Calculated properties

Compound; Space group; System; Functional; Remark; Distance from Te to C (the 2 nearest C) [Å]; Stretching force constant between Te and C (the 2 nearest C) [eV/Å²]; Distance from Te to C (the 3rd nearest C) [Å]; Stretching force constant between Te and C (the 3rd nearest C) [eV/Å²]; Distance from Te to C (the 4th nearest C) [Å]; Stretching force constant between Te and C (the 4th nearest C) [eV/Å²]
C; Fd-3m; substitutional Te impurity (TeC), charge +1, 1 unpaired electron; PBEsol; from a small supercell, whose images affect the defect strongly; 1.89; 28.8; 1.91; 23.1; 1.92; 27.8